Computed values

| Compound | Space group | Method | Result |
|---|---|---|---|
| Nb8Ru3Zn | P4/mmm | BEEF-vdW | cell volume per atom 17 Å^3/atom |
| CsMgP | #129 | HSE06 | calculated band gap 2.1 eV |